First-principles data

According to DFT-r2SCAN, LiY2NbO6 (space group P21/c) has a computed bandgap of 4.1 eV.